r²SCAN run on cubic CaTiO3 (space group Pm-3m), at a pressure of 1.5 GPa finished: a = 3.849 Å, ρ_calc = 3.960 g/cc, mean nearest-neighbour distance = 2.084 Å, ⟨d⟩ from the Ti site to its 6 NNs = 1.924 Å [measured: CaTiO3 (perovskite (E2_1), Pm-3m) at ambient pressure: a = 3.81 Å (indexed as cubic perovskite type); CaTiO3 (perovskite, optically isometric) at ambient pressure: density = 4.05 g/cm³ (stabilised by a few per cent calcium aluminate in solid solution)]